Simulation summary

## clean TiN(100) surface, I atom (in H2ISi; bonded to Si, and to Ti of the surface) of the adsorbed product of the step SiH2I2 → SiH2I* + I*, adsorption density 0.86 nm⁻²
r2SCAN ΔSCF on r2SCAN+rVV10 geometries results
remark: not checked against measurements; the program warned about the relaxation's electronic state; the product may have lower forms
BE(I 3d5/2) + Φ(adsorbate-free surface) − BE(I 3d5/2, I bonded to Si in SiH$_2$I$_2$ gas): -3.68 eV
I 3d5/2 BE shift, initial-state part (adsorbate-free surface WF added, reference: I bonded to Si in gas-phase SiH$_2$I$_2$): -1.48 eV
I 3d5/2 BE shift due to final-state effects, referenced to I bound to Si in SiH$_2$I$_2$ vapor (WF of the adsorbate-free surface added to the BE): -2.20 eV

## Cl–Si(100)(2×1) with one Si–Cl bond per dimer atom, I atom (bonded to Si of the surface) of reacted TiI4 (split into ClI3Ti (with Cl from the slab, with no bond to the surface) and I (on Si)), adsorption density 0.85 nm⁻²
r2SCAN ΔSCF on r2SCAN+rVV10 geometries results
remark: not checked against measurements; other products may be lower
core-level I 3d5/2 binding-energy shift (relative to I bonded to Ti in gaseous titanium tetraiodide): -1.14 eV
initial-state part of the I 3d5/2 shift (relative to I bonded to Ti in gaseous titanium tetraiodide): 0.19 eV
final-state (screening) part of the I 3d5/2 shift (relative to I bonded to Ti in gaseous titanium tetraiodide): -1.33 eV